{"compound": "TlAcMn2O6", "space_group": "Imm2", "method": "r2SCAN+U", "nearest-neighbour bond length d(Mn–O) [angstrom]": 1.96, "nearest-neighbour bond length d(Tl–O) [angstrom]": 2.31, "nearest-neighbour bond length d(Ac–O) [angstrom]": 2.47}
{"compound": "inverse perovskite PbNd3N", "method": "r2SCAN+rVV10", "elastic stiffness C11 [GPa]": 169, "elastic stiffness C12 [GPa]": 42.8, "elastic stiffness C44 [GPa]": 46.9}